formula & symmetry & case & functional & remark & result \\
\hline
tetragonal Ru2Al3 & I4/mmm & Pt diffusing by the vacancy mechanism, on Ru's site, paired with a vacancy of Ru & RPBE on r2SCAN geometries & not checked against measurements & Eb(solute–vacancy), with Eb > 0 for attraction 0.18 eV \\
Al2O3 (amorphous, surface OH: 7.2 nm⁻²) & - & band of the O-H stretch of OH bonded to two Al (the higher in wavenumber of 2 such; one mode per cell), 1.1 nm² cell & rev-vdW-DF2 & such values missed their lab check in r2SCAN+rVV10; one small patch, and a learned potential made the glass & ν̃_harm 3741 cm⁻¹ \\
O2* dissociation to 2 O* on the Rh(211) surface covered with 1.7 EtCp per nm² & - & 1.78 nm² cell & optB88-vdW//rev-vdW-DF2 & the same calculation in rev-vdW-DF2 missed its lab check on clean surfaces' barriers; the clean surface's value is doubtful; the clean surface's cell may differ in width & TS energy shift, covered minus clean surface, gas-referenced -0.22 eV \\
cubic equiatomic iron-cobalt (CoFe) & Pm-3m & in shear on (110) along [1-11], other stresses relaxed & DFT (PBEsol) & - & elastic strain energy per atom at a shear strain of 17.5% 60.1 meV atom⁻¹; elastic strain energy per atom at a shear strain of 19.2% 68.7 meV atom⁻¹; elastic strain energy per atom at a shear strain of 21% 76.4 meV atom⁻¹ \\
fluorinated hexagonal (wurtzite) ZnO(10-10) with a surface F density of 11.9 nm⁻² & - & Cl atom (bonded to 2 Zn of the surface) of reacted SiH2Cl2 (split into ClFH2Si (with F from the slab, with no bond to the surface) and Cl (on Zn)), coverage 0.75 per nm² & r2SCAN ΔSCF on r2SCAN+rVV10 geometries & its lab check passed, but had no case like this; the surface is metastable, as it has a lower form; other products may be lower & EB(Cl 2p3/2) (adsorbate-free surface E_vac = 0, calibrated to one experimental line) 205.39 eV \\
monoclinic HfO2 & P21/c & Nb on Hf's site next to Zr on Hf's site, charge 0, spin 1/2, about C1 symmetry, nucleus: Zr with 7 O at 2.04 to 2.27 Å, part of the defect, 3.92 Å from the atom with the most spin & PBEsol on HSE06 geometries & hardly checked against measurements for such a metal; the isotropic part lacks core polarization & Zr-91 spin-dipolar hyperfine constant A_dip (A∥ = A_iso + 2A_dip) -0.89 MHz \\
reactant complex (RC) for the ligand-exchange reaction Rh(CH3)2Cl + Al(CH3)3 → Rh(CH3)3 + Al(CH3)2Cl in the gas phase & - & singlet & ωB97X-D3(BJ) & - & r_Al–Cl (bond formed during the reaction) 2.35 Å; Mayer bond index of the Al-Cl bond that the reaction creates 0.49 \\
reaction NiCp(NO)(g) + 2 SiH4(g) → NiSi2(s) + CpH(g) + 7/2 H2(g) + NO(g) & - & - & CCSD(T) with measured sublimation enthalpies and rev-vdW-DF2's formation energy of the solid & - & reaction enthalpy at 298 K -0.80 eV \\
O_i near the interfaces of Hf0.5Zr0.5O2 with a SiO2 interlayer on Si(001) & - & 1.5 Å into the amorphous SiO2 from interface 2, the first interface of SiO2 with Hf0.5Zr0.5O2, bonded to 1 O + 1 Si at charge 0, bonded to 2 Si at charge -2 & TASK & one site in one model; shallow levels aren't counted & defect charge stable across the Si bandgap -2 e \\
In-Ga-O in the amorphous phase (In:Ga at. ratio 1:5) & - & O atom (neighbours Ga at 1.79 Å (which has 4 O), In at 2.00 Å (4 O); 2.5 Å from the defect) at an O vacancy (charge +2; the missing O was bonded to 4 Ga; nearest metals Ga at 2.2 Å, Ga at 2.3 Å, Ga at 3.1 Å, Ga at 3.1 Å and Ga at 3.1 Å) & r2SCAN meta-GGA & not checked against measurements; a learned potential made the glass; includes a lasting rearrangement of the glass; without the cell's charged background, about 0.2 eV higher per unit of positive charge; with the core hole its sign may differ & initial-state O 1s core-level binding energy shift relative to the O average in the defect-free film -0.78 eV; O 1s BE shift (initial state only, same atom, defective minus pristine) -1.10 eV \\
one F atom replacing one O atom in amorphous In-Ga-Zn oxide (In:Ga:Zn atomic ratio 2:3:1) & - & mean over sites & DD-PBE0 & a learned potential made the glass; not checked against measurements; a lower hop is often missed; one hop doesn't show how mobile it is & lowest barrier to a single site-to-site hop of F, q = +1 1.59 eV \\
Si–O bond cleavage by aqueous OH⁻ in the low-k organosilicate cluster model Si(CH3)(OH)2-OSiH3 & - & 6 further explicit waters, etchant at 1 mol/L, associative path & ωB97M-V/SMD//B3LYP-D4 & this method missed its lab check & ΔGRC relative to isolated reactants (T = 25 °C) -17.4 kJ/mol; ΔG_TS1 relative to the sum of the isolated reactants (Si–O bond making, T = 25 °C) 43.6 kJ/mol; free energy of the adduct intermediate relative to the isolated reactants at 25 °C 22.9 kJ/mol; relative free energy of TS2 at 25 °C (Si-O cleavage, separated reactants taken as zero) 35.2 kJ/mol; product-complex free energy at 25 °C, referenced to the free reactants -13.4 kJ/mol \\
SiO2(101) surface (α-cristobalite) bearing 4.9 OH/nm² as single silanols & - & reaction O-Cu(dmap)* + N2H4 → O-Cu(NHNH2)* + Hdmap (co-reactant's ligand exchange; following O-H* + Cu(dmap)2 → O-Cu(dmap)* + Hdmap; the grafted Cu is bonded to one O and one OH of the surface; dmap = 1-dimethylamino-2-propoxo), 1.63 nm² cell & r2SCAN+rVV10 & the reference surface relaxed to a lower form & zero-point energy correction to the activation energy from the adsorbed state -0.12 eV; zero-point vibrational energy (ZPVE) correction to the TS energy, relative to the separated reactants -0.08 eV; change in the pre-reaction adsorption energy on including ZPE 0.04 eV; ZPE contribution to the overall reaction energy, with reactants and products both at infinite separation -0.01 eV \\
H2O2/HF oxidation of the Ge-H bond in the SiGe cluster model Ge(SiH3)3-H, in water & - & 3 further explicit waters, etchant at 1 mol/L, its parts already together, one-step oxidation & ωB97M-V/SMD//B3LYP-D4 & this method missed its lab check; B3LYP-D4 and ωB97M-V disagree, so the saddle may be misplaced; probably too high, as this functional overestimates saddles with a long O-O bond; ωB97M-V's barriers for Ge and SiGe are far above those from measured etch rates & contribution of the gas-phase electronic energy to Δ‡G at T = 25 °C 106.9 kJ/mol; contribution of implicit solvation to the free energy of activation at 25 °C -0.5 kJ/mol; ZPE part of the Gibbs barrier (25 °C) -9.8 kJ/mol; thermal enthalpy component of the free energy barrier at 25 °C 2.6 kJ/mol; ΔG‡ − ΔH‡ at 25 °C (entropic term, −TΔS‡) 47.2 kJ/mol \\
OH-terminated monoclinic ZrO2(001) (7.5 bridging OH nm⁻²) & - & band of the antisymmetric C-H stretch of CH3 bonded to Si (6 modes per cell) at the reacting site after the step O-H* + SiMe3(NMe2) → O-SiMe3* + HNMe2, 1.1 nm² cell & r2SCAN+rVV10 & not checked against measurements; the product may have lower forms & surface-normal component of the infrared intensity per cell 23 km/mol \\
alpha-quartz GeO2 & P3121 & Hf on Ge's site next to a vacancy of Ge, charge 0, atom: Hf with 5 O at 1.94 to 2.74 Å, part of the defect & r2SCAN ΔSCF & such values missed their lab check, which had only other elements; the frozen core may make Hf's shifts 10 to 20% too large & Hf 4f core-level shift with respect to Hf_Ge in the 0 charge state 0.39 eV; initial-state Hf 4f binding-energy shift with respect to the Hf_Ge defect with charge 0 0.51 eV; final-state contribution to the Hf 4f core-level shift relative to Hf on the Ge site in charge state 0 -0.12 eV \\